TiTe3 (Cmcm) | r2SCAN+rVV10 | minimum Te–Te interatomic distance: 2.79 Å | Ti–Te nearest-neighbor distance: 2.83 Å
trigonal Tl$_3$V$_5$O$_{14}$ (thallium vanadium oxide) (P31m, #157), (10$\bar{1}$0) face, O-terminated, with Tl beneath | DFT (r2SCAN) | surface energy per unit area: 0.43 J m-2
wurtzite-stannite Ag$_2$ZnSiS$_4$, zinc-on-silicon antisite (ZnSi), in the growth that favours it most | r2SCAN with HSE06 band edges | defect formation energy ΔH$_D$,q (q = +2, E$_F$ = E$_V$): 1.93 eV | defect formation energy ΔH$_D$,q (q = +1, E$_F$ = E$_V$): 1.88 eV | defect formation energy ΔH$_D$,q (q = 0, E$_F$ = E$_V$): 1.65 eV | defect formation energy ΔH$_D$,q (q = -1, E$_F$ = E$_V$): 2.35 eV | defect formation energy ΔH$_D$,q (q = -2, E$_F$ = E$_V$): 3.46 eV
monoclinic Mg$_2$Mn(PO$_4$)$_2$(011) (P2$_1$/c, #14), O-terminated, with Mg, O, P and O beneath | r2SCAN+U | magnetization integrated within the sphere around each topmost Mn atom: 4.18 Bohr magnetons
Sr8Fe3N8 (C2/m), (010) surface, ending in Sr8Fe3N8 over Sr8Fe3N8 | DFT (r2SCAN) | surface relaxation Δz of the outer Fe atoms (relative to the slab center, outward positive): -0.12 Å
monoclinic C$_5$H$_4$N$_2$O$_5$Pb(001) (P2$_1$/c, #14), terminated by H (out of CHON), with CON (out of CHON), C$_3$O, CO$_2$N, H, PbH$_2$O, PbH$_2$O, H, CO$_2$N, C$_3$O, CHON, CHON and C$_3$O beneath, from the bulk band edges | hybrid DFT (HSE06) | IP: 6.85 eV
MgHg2Se3 (Imm2), (100) surface, ending in MgHg2Se3 over MgHg2Se3 | r2SCAN+rVV10 | surface energy per unit area: 0.41 J m-2
monoclinic Ag2HgSnTe2Se2(100) surface (No. 5), terminated by a half layer of Ag, with Te beneath | r2SCAN+rVV10 | azimuthally averaged tensile surface stress: 0.4 N/m
rhombohedral LaRh$_3$ intermetallic (R$\bar{3}$m, #166), (10$\bar{1}$1) face, terminated by a half layer of La, with Rh beneath | DFT (r2SCAN) | work function: 2.85 eV
wurtzite GaN (P6$_3$mc, #186), calcium-iron pair (CaGa–FeGa) | hybrid DFT (HSE06) | M$_{tot}$ (q = +1): 5 Bohr magnetons | M$_{tot}$ (q = 0): 4 Bohr magnetons | M$_{tot}$ (q = -1): 5 Bohr magnetons
corundum-type V2O3 (R-3c) | DFT (r2SCAN) | magnetization M: 0.00 μB/atom
cubic Ca$_3$Al$_2$Si$_3$O$_{12}$ (Ia$\bar{3}$d, #230), oxygen vacancy (VO) | DD-RSH-CAM (remark: further charges may be stable) | ε(+2/0) − E$_v$: 5.06 eV | E$_c$ − ε(+2/0): 4.12 eV | acceptor ionization energy (0/-1): 8.37 eV | E$_c$ − ε(0/-1): 0.81 eV | ε(-1/-2) − E$_v$: 9.08 eV | E$_c$ − ε(-1/-2): 0.10 eV
tysonite LaF$_3$(10$\bar{1}$1) (P$\bar{3}$c1, #165), F-terminated, with a half layer of F, a half layer of F and La beneath, from the bulk band edges | DFT (r2SCAN) | electron affinity (EA): 1.78 eV
monoclinic CdSbS$_2$Br(101) (C2/m, #12), S-terminated, with S and Br beneath | DFT (r2SCAN) | energy of occupied surface states above the valence band maximum: 0.12 eV | unoccupied surface-state depth (E$_c$ − E$_{ss}$): 0.51 eV | azimuthally averaged tensile surface stress: 0.4 N/m
Rh2CuGa (Fm-3m), (111) surface, ending in half a plane of Ga over Rh | DFT (r2SCAN) | surface energy per unit area: 2.32 J m-2
antifluorite Mg$_2$Ge | r2SCAN with HSE06 band edges | Fermi-level limit for hole doping measured upward from the top of the valence band: -0.58 eV | n-type Fermi-level limit below the conduction band edge: -0.65 eV